Simulation summary

1. (101) surface of α-cristobalite SiO₂ with 4.9 Q³ silanols per nm², reaction O-WF3(OH)2* + H2O → O-WF2(OH)3* + HF (co-reactant's ligand exchange; following O-H* + WF6 → O-WF5* + HF and then O-WF5* + H2O → O-WF4(OH)* + HF and then O-WF4(OH)* + H2O → O-WF3(OH)2* + HF; the grafted W is bonded to one O of the surface), simulation cell of area 1.63 nm²: transition-state theory on rev-vdW-DF2//r2SCAN+rVV10 (remark: r2SCAN+rVV10 missed its lab check on barriers; a higher saddle may lie on the way; the products lie above the transition state) log10 of the rate constant (s⁻¹) for reaction from the adsorbed state at 300 °C 3.3, log10 of the rate constant (s⁻¹) for reaction from the adsorbed state at 400 °C 4.5
2. amorphous In-Zn mixed oxide with a molar In-to-Zn ratio of 1:3, O atom (neighbours Zn at 1.91 Å (which has 4 O), Zn at 1.94 Å (3 O), Zn at 2.00 Å (3 O), In at 2.16 Å (5 O); 2.59 Å from the defect) at an O vacancy holding one H (charge +1; as H on metal; the missing O was bonded to 1 In and 3 Zn; nearest metals Zn at 2.0 Å, Zn at 2.1 Å, In at 2.4 Å, Zn at 2.8 Å and Zn at 3.4 Å): LAK ΔSCF on r2SCAN geometries (remark: not checked against measurements; a learned potential made the glass; without the cell's charged background, about 0.2 eV higher per unit of positive charge) core-electron binding energy shift ΔCEBE of O 1s from the O mean in the defect-free film 0.29 eV
3. silicon vacancy (V_Si) in the vicinity of the Si(111)-SiO₂ interface, d = 7.8 Å into Si from interface 2, 4 bonded Si neighbours: HSE06 (remark: one site in one model; shallow levels aren't counted; a nearby site is lower; a lower state of another sort isn't counted) energetically favored charge state with E_F at the VBM of silicon 0.00 e, stable charge state at the Si CBM -2 e
4. 4H-SiC (P6₃mc), P-Cl pair (P_Si–Cl_C), 4H polytype, charge -1, spin 1/2, on the hexagonal site of C and the quasi-cubic site of Si, about C1 symmetry, nucleus: Si with 4 C at 1.88 to 1.90 Å, 2.67 Å from the atom with the most spin: HSE06 ∫(ρ↑ − ρ↓) dV over the atom's Voronoi cell 0.065 electrons, l = 1 component of the spin population in the atom's PAW sphere 0.003 electrons, N_d↑ − N_d↓ in the atom's PAW sphere 0.016 electrons
5. monoclinic HfO2 (P21/c), S on O's site next to a vacancy of O, on the O site with 3 Hf neighbours at a mean 2.08 Å and the O site with 3 Hf neighbours at a mean 2.08 Å, net spin 0 μB at charge 0 and 1 μB at charge -1, in a metastable form at charge 0: HISS (remark: one charge is never the lowest (negative U); such barriers missed their lab check, and real ones can be far lower) classical electron trapping barrier from configuration-coordinate potential energy curves, defect charge 0 before capture 0.04 eV, electron capture barrier from Marcus theory (initial charge state 0) 0.04 eV
6. V_O + S near the interface of a-Al₂O₃ on a-InGaZn₄O₇, in the amorphous Al₂O₃, 0.2 Å away from interface 1: HISS (remark: one site in one model; shallow levels aren't counted; the passivant doesn't stay bonded at the defect; includes a wider rearrangement of the stack; a more oxidized form may be more stable; a charge that is stable in HSE06 wasn't tried in r2SCAN) thermodynamically stable charge state with E_F at the valence band maximum of amorphous InGaZn₄O₇ 6 e
7. surface reaction Ni(PF₃)₄(a) → Ni(PF₃)₃(a) + PF₃(a) on NiSi(010) terminated by both Ni and Si atoms (cell with b < a < c): RPBE//rev-vdW-DF2 (remark: the surface itself rearranges; may include a sideways shift of the top layer, which this method favours; only an estimate, as no saddle converged) reaction barrier measured from the adsorbed reactant 2.23 eV
8. CH₃NC(CH₃)NCH* on Al-terminated NiAl(100): RPBE//rev-vdW-DF2 (remark: the same calculation in rev-vdW-DF2 missed its lab check) formation energy relative to CH₄(g), NH₃(g) and H₂(g) 4.72 eV
9. the aqueous cleavage of the Si-O bond of SiF-O at a corner of the prism Si6O9, on the edge between its two triangles, whose other corners bear H (a cluster model of SiO2) by HF, 3 further explicit waters, etchant at 1 mol/L, associative path: LC-ωPBE-D3(BJ)/SMD//B3LYP-D4 (remark: this method missed its lab check; in ωB97M-V/SMD it lies below a neighboring minimum, so is no barrier from that side) Gibbs energy ΔG of transition state 3 (hydrogen transfer step) with respect to infinitely separated reactants at 25 °C 45.8 kJ/mol
10. In₀.₅Ga₀.₅As(110) (clean surface), F atom (bonded to Ga and In of the surface) of reacted ClF3 (split into Cl (on As and In), F (on Ga), F (on In) and F (on Ga and In)), θ = 0.69 nm⁻²: PBEsol ΔSCF on r2SCAN+rVV10 geometries (remark: not checked against measurements; the alloy is an ordered stand-in; other products may be lower) core-level F 1s binding-energy shift relative to F bonded to Cl in gaseous ClF₃, a mean over 3 such atoms -4.30 eV
11. gas-phase reaction Mo(MeCp)(CO)(NO) + Si(NH2)(OSiH3)3 → MoH(NHSi(OSiH3)3)(MeCp)(CO)(NO), second reactant: a molecular model of an amino group on oxide; surface modeled: silicon oxynitride: r2SCAN-D4//ωB97X-D3(BJ) (remark: not checked against measurements) enthalpy of the singlet transition state relative to the separated reactants at 298 K -38.8 kJ/mol
12. aqueous oxidation of the Si-H bond of Si(OH)-H on an edge of a ten-atom cage cut from silicon and capped with H, as on a (100) face (a cluster model of silicon) by peracetic acid with HF, +3 explicit H2O, [preassociated etchant] = 1 M, stepwise oxidation: LC-ωPBE-D3(BJ)/SMD//B3LYP-D4 (remark: this method missed its lab check; the change with temperature is unreliable) log10 of the per-bond transition state theory rate in s⁻¹ at 80 °C with 1 M preformed etchant complex -5.6